Calculated properties

| Crystal | Space group | Case | Method | Remark | Result |
|---|---|---|---|---|---|
| La5P4S | I4/mmm | (100) surface, 8.4 Å film | r2SCAN+SOC | doubtful: it includes the strain energy of another functional's geometry | surface energy σ 1.25 J/m² |
| Ti4Tl3InSn4 | Cm | - | r2SCAN meta-GGA | - | mean interatomic distance between indium and its 12 nearest neighbouring atoms 3.200 Å; mean interatomic distance between thallium and its 12 nearest neighbouring atoms 3.204 Å |